First-principles data

Crystal, Case, Method, Remark, "Strain derivative of the migration barrier for biaxial strain in the (001) plane (tensile positive), minimum over orientations [meV/%]", "Rate of change of the diffusion barrier with equibiaxial tensile strain in the (001) plane, highest value over orientations [meV/%]", "min. dE_m/dε over orientations (uniaxial stress ∥ [110], tensile ε > 0) [meV/%]", "Largest (most positive) strain coefficient of the migration energy among orientations, under uniaxial tension along [110] [meV/%]"
B1 MgO, "Co_i migration, path: the lowest for long-range travel, charge +1", HSE06, a rival form or path lies close; the supercell may bias an open shell's anisotropy; not checked against measurements, -227, 101, -147, 72